First-principles data

Na2PbMnCl6 [R3] / DFT (r2SCAN) / largest single-site spin moment (m_max): 4.569 μ_B